First-principles data

DFT (r2SCAN) predicts that Sr5La6Ta4O24 (C2/c) has a volume per atom of 14.4 Å3/atom.